Computed values

| formula | symmetry | case | functional | remark | result |
|---|---|---|---|---|---|
| Se4TiZr | P2/m | substitutional N impurity at the Se site (NSe) (next to 2 Ti and 1 Zr), 1/16 substitution | rVV10 | - | substitutional energy 0.38 eV |
| Ta5B2Ge | Fmmm | Hf substituting for Ta (4-fold site), 1 in 20 | rMS-RPBEl | doubtful: it includes the strain energy of another functional's geometry | substitutional energy 0.88 eV |
| Sr2AgGe2 | C2/m | (001) surface, 9.8 Å film | GGA-PBEsol | - | specific surface energy 0.92 J m-2 |
| MoTa2W | P4mm | - | EAM (force field) | - | softest optical mode frequency at q = 0 (negative if unstable) 111.4 cm⁻¹ |
| CoNi2Ru | R-3m | (11-20) slab, 3.8 Å thin film | GGA-PBEsol | - | specific surface energy 2.79 J m-2 |
| CaNi3Si9Sr5 | Amm2 | - | GGA-PBEsol | - | density of states within about 0.4 eV of the Fermi energy 0.360 states/eV per atom; ΔE_mix vs. P-62m Ca2NiSi3 and P-62m Sr2NiSi3 -6.113 meV/atom |
| CdMgSe2 | Cm | (010) slab, 6.4 Å thin film | HSE | - | calculated energy gap 2.96 eV |
| IrRu | P-6m2 | (11-20) slab, 5.4 Å thin film | GGA-PBEsol | - | density of states within about 0.2 eV of the Fermi energy 1.471 states/eV per atom |
| RuPd3SiGe3 | Pm | - | optPBE-vdW | - | heat of formation -0.38 eV/atom |
| VRh2Ga | P4/mmm | Ru substituting for Rh, 1 in 16 | GGA-PBEsol | - | density of states within about 0.4 eV of the Fermi energy 0.684 states/eV per atom |
| NaP2S6Sb | P21 | - | vdW-DF-cx | - | calculated largest Eg near the Fermi energy 2.106 eV; calculated energy gap between occupied and unoccupied states 2.106 eV |
| Ir3RhY2 | R-3m | neutral Ir vacancy (VIr), pure-element reservoirs, 24-atom supercell | MACE-MPA-0 (machine-learned potential) | - | defect formation enthalpy ΔHf 2.40 eV |
| YWN2 | Pnma | - | MACE-MPA-0 (machine-learned potential) | - | softest optical mode frequency at q = 0 (negative if unstable) 75.66 cm⁻¹ |
| stannite copper zinc germanium selenide | - | substitutional Co impurity at the Cu site (CoCu), 1/8 substitution | MACE-MPA-0+D3(BJ) (machine-learned potential) | - | substitutional energy 0.54 eV |
| Sc8RuCu2 | P-1 | neutral Sc vacancy (next to 1 Cu and 1 Ru), 33-atom cell | r²SCAN | doubtful: a label or description may not fit the structure that was computed | density of states within about 0.4 eV of the Fermi energy 0.825 states/eV per atom |
| CeCuOS | P4/nmm | (100) slab, 7.7 Å thin film | GGA-PBEsol | - | magnetic moment per atom 0.25 μB/atom |
| AlGa4Sb5 | Cm | neutral Ga vacancy (VGa) (site 3 of 4), pure-element reservoirs, 30-atom supercell | r²SCAN | doubtful: it includes the strain energy of another functional's geometry | defect formation enthalpy ΔHf 2.31 eV |
| CrFeSi | F-43m | - | SevenNet-0 (machine-learned potential) | - | bulk modulus B0 190 GPa |
| Al8Ge | I4/mmm | - | r²SCAN | - | lattice constant a 8.604 Å; c 3.909 Å |
| AlCo4Nb | F-43m | substitutional Zn impurity at the Al site (ZnAl), 1/4 substitution | MS0 | doubtful: it includes the strain energy of another functional's geometry | substitutional energy 0.82 eV |
| Cl2HfS2 | C2/m | freestanding sheet, layer count 1 | optB86b-vdW | - | ionization energy 6.24 eV |
| MnSe | R-3m | neutral Se vacancy (site 1 of 2), 24-atom cell, Se-rich | WC | not the ground state; doubtful: it includes the strain energy of another functional's geometry | defect formation enthalpy ΔHf 2.82 eV |
| Mg3MoN4 | C2/m | - | r2SCAN+D3(BJ) | - | heat of formation -1.01 eV/atom |
| CuIn3La3Rh2 | P-62m | - | HSEsol | - | calculated energy gap 0.00 eV |